Hf₅YN₆(010) [C2/m, monoclinic] (thickness t = 14.5 Å) was studied in r2SCAN, where its mean NN distance equals 2.216 Å, its height difference between the highest and lowest nuclei in the film equals 12.83 Å and its shortest interatomic contact equals 2.088 Å.
Al₄RhY₂Ge₂(001) [I4/mmm, tetragonal] (thickness t = 9.8 Å) was studied in r2SCAN, where its mean NN distance equals 2.668 Å, its height difference between the highest and lowest nuclei in the film equals 6.966 Å and its shortest interatomic contact equals 2.484 Å.
A (010) film of Sr2FeTaO6 (about 11 Å thick, with S for the outermost O) was studied in PBEsol, where its mean NN distance equals 2.079 Å, its thickness excluding van der Waals radii equals 11.84 Å and its shortest interatomic distance between a substituted site and the remainder of the film equals 2.106 Å.
Within HSE06, CdMg₅S₆(010) [C2/m, monoclinic] (thickness t = 5.5 Å) is found to have a mean NN distance of 2.553 Å, a height difference between the highest and lowest nuclei in the film of 3.797 Å and a shortest interatomic contact of 2.487 Å.
Within HSE06, K₂TeBr₄I₂(001) [C2/m, monoclinic] (thickness t = 19.3 Å) is found to have a mean NN distance of 2.914 Å, a height difference between the highest and lowest nuclei in the film of 17.73 Å and a shortest interatomic contact of 2.707 Å.
ZnFe(110) [P4/mmm, tetragonal] (thickness t = 7.1 Å) was studied in r2SCAN, where its mean NN distance equals 2.500 Å, its height difference between the highest and lowest nuclei in the film equals 5.538 Å and its shortest interatomic contact equals 2.436 Å.
Within r2SCAN, the (11-20) surface of AlB2 [P6/mmm] (6.0 Å film) is found to have a mean NN distance of 1.900 Å, a height difference between the highest and lowest nuclei in the film of 4.875 Å and a shortest interatomic contact of 1.657 Å.
Within HSE06, delafossite copper(I) aluminate(112̄0) [R3̄m, rhombohedral] (thickness t = 5.7 Å) is found to have a mean NN distance of 1.803 Å, a height difference between the highest and lowest nuclei in the film of 4.477 Å and a shortest interatomic contact of 1.756 Å.
A 2D slab of LuSbI₆ [C2, monoclinic] (thickness of 2 layers) was studied in HSE06+D3, where its mean NN distance equals 2.988 Å, its thickness excluding van der Waals radii equals 10.65 Å and its average interlayer distance d equals 7.173 Å.
Within HSE06, GaIn₃P₃Sb(010) [Amm2, orthorhombic] (thickness t = 16.7 Å) is found to have a mean NN distance of 2.501 Å, a height difference between the highest and lowest nuclei in the film of 16.82 Å and a shortest interatomic contact of 2.363 Å.
The (101) surface of Pu2Pd2In [P4/mbm] (5.2 Å film) was studied in PBEsol (remark: not the ground state), where its mean NN distance equals 2.736 Å, its height difference between the highest and lowest nuclei in the film equals 3.698 Å and its shortest interatomic contact equals 2.680 Å.
In₂Au₃Pt(100) [C2/m, monoclinic] (thickness t = 19.0 Å) was studied in r2SCAN, where its mean NN distance equals 2.756 Å, its height difference between the highest and lowest nuclei in the film equals 18.13 Å and its shortest interatomic contact equals 2.699 Å.
Within HSE06, chalcopyrite-ordered Ga₂AsSb(110) (thickness t = 4.2 Å) is found to have a mean NN distance of 2.461 Å, a height difference between the highest and lowest nuclei in the film of 2.921 Å and a shortest interatomic contact of 2.403 Å.
Within r2SCAN, RaLi₂SiS₄(100) [I4̄2m, tetragonal] (thickness t = 16.5 Å) is found to have a mean NN distance of 2.358 Å, a height difference between the highest and lowest nuclei in the film of 15.83 Å and a shortest interatomic contact of 2.104 Å.
The (110) surface of ScPtAgIn [F-43m] (11.6 Å film) was studied in r2SCAN, where its mean NN distance equals 2.783 Å, its height difference between the highest and lowest nuclei in the film equals 9.829 Å and its shortest interatomic contact equals 2.674 Å.
Within PBEsol, a thin film exposing the (110) face of PtRh₈ (approximately 11 Å thick, {100} in cubic notation, with cobalt replacing the outermost rhodium) is found to have a mean NN distance of 2.540 Å, a thickness excluding van der Waals radii of 9.060 Å and a shortest interatomic distance between a substituted site and the remainder of the film of 2.483 Å.
Within r2SCAN, Cu₃Ca(112̄0) [R3̄m, rhombohedral] (thickness t = 8.2 Å) is found to have a mean NN distance of 2.501 Å, a height difference between the highest and lowest nuclei in the film of 6.096 Å and a shortest interatomic contact of 2.378 Å.
SnPb₂S₂Se(112̄0) [P3̄m1, trigonal] (thickness t = 8.4 Å) was studied in HSE06, where its mean NN distance equals 2.696 Å, its height difference between the highest and lowest nuclei in the film equals 6.671 Å and its shortest interatomic contact equals 2.602 Å.
Within r2SCAN, RuTa₈(100) [I4/mmm, tetragonal] (thickness t = 9.7 Å) is found to have a mean NN distance of 2.728 Å, a height difference between the highest and lowest nuclei in the film of 7.901 Å and a shortest interatomic contact of 2.664 Å.
Within PBEsol, the (001) surface of Co4Ni [Immm] (12.2 Å film) is found to have a mean NN distance of 2.389 Å, a height difference between the highest and lowest nuclei in the film of 10.79 Å and a shortest interatomic contact of 2.349 Å.
SnAg₂Sc₂S₆(010) [C2/m, monoclinic] (thickness t = 11.2 Å) was studied in r2SCAN, where its mean NN distance equals 2.524 Å, its height difference between the highest and lowest nuclei in the film equals 9.541 Å and its shortest interatomic contact equals 2.450 Å.
Within r2SCAN, SnTi₅(100) [Cmmm, orthorhombic] (thickness t = 6.0 Å) is found to have a mean NN distance of 2.769 Å, a height difference between the highest and lowest nuclei in the film of 4.284 Å and a shortest interatomic contact of 2.735 Å.
The (100) surface of Hf5NbIn2 [I4/mmm] (6.5 Å film) was studied in r2SCAN, where its mean NN distance equals 2.984 Å, its height difference between the highest and lowest nuclei in the film equals 4.765 Å and its shortest interatomic contact equals 2.817 Å.
Within r2SCAN, MgSrGe(100) [Pnma, orthorhombic] (thickness t = 7.8 Å) is found to have a mean NN distance of 2.866 Å, a height difference between the highest and lowest nuclei in the film of 8.507 Å and a shortest interatomic contact of 2.561 Å.